Within r²SCAN+rVV10, the reaction Al(CH3)3(g) → Al(CH3)2* + CH3* (dissociative adsorption; Al(CH3)2 goes to the Sb atom and CH3 to the In atom) at two bonded surface atoms (bare In and bare Sb) on unpassivated clean InSb(110) surface (slab model with a 1.80 nm² lateral cell) is found to have a R(Al-Sb) in the transition-state geometry, new bond of 2.63 Å, a R(C-In) in the transition-state geometry, new bond of 2.22 Å, a d(Al–C) at the TS (bond cleaved) of 2.91 Å and a minimum possible magnitude of the imaginary frequency at the saddle point of 56 cm⁻¹.